Computed values

## Cu2HgPbS3Se (Cm)
r2SCAN results
volume per atom: 23.0 Å3/atom